Calculated properties

DD-RSH-CAM with spin-orbit coupling run on post-titanite CaGe2O5 finished: computed bandgap difference (lowest direct − fundamental, DD-RSH-CAM) = 0.02 eV
DD-RSH-CAM with spin-orbit coupling run on Ba2S3 in P21/c finished: computed bandgap difference (lowest direct − fundamental, DD-RSH-CAM) = 0.00 eV